c-In₂O₃, Zn_In-Si_In, charge +1, spin 1/2, on the In site with 6 O at a mean 2.19 Å and the In site with 6 O at a mean 2.19 Å, about C1 symmetry, nucleus: In with 6 O at 2.10 to 2.29 Å, 2.2 Å from the atom with the most spin by DD-PBE0 on HSE06 geometries (remark: a lower, rearranged state exists) → indium-115 quadrupole coupling constant eQV_zz/h 136 MHz, net unpaired spin inside the atomic Voronoi polyhedron -0.003 electrons